Calculated properties

otherwise clean Si(001)-2×1, with its top layer of Ge, reaction CH(CH3)2* → H* + C3H6(g) (β-hydride elimination; the group's β H atom goes to a surface Ge atom that is two bonds from its site) at the two atoms of one dimer (Ge-CH(CH3)2 and Ge-H), 2.36 nm² surface cell by r2SCAN+rVV10 -> H-Ge distance at the transition state (a bond that the reaction forms) 1.61 Å, C-H distance at the transition state (a bond that the reaction breaks) 1.94 Å, Ge-C distance at the transition state (a bond that the reaction breaks, shorter of two) 2.32 Å, Ge-C distance at the transition state (a bond that the reaction breaks, longer of two) 3.11 Å, lower bound on the transition state's imaginary frequency 497 cm-1
Cl-terminated Ge(110), reaction H2(g) + Cl* → H* + HCl(g) (exchange with a surface group; the two bonds swap partners) at a surface Ge atom, surface cell area 1.36 nm² by r2SCAN+rVV10 (remark: includes the strain of a crowded layer) -> H-Ge distance at the transition state (a bond that the reaction forms) 1.78 Å, H-Cl distance at the transition state (a bond that the reaction forms) 1.75 Å, H-H distance at the transition state (a bond that the reaction breaks) 0.89 Å, Ge-Cl distance at the transition state (a bond that the reaction breaks) 2.50 Å, lower bound on the transition state's imaginary frequency 761 cm-1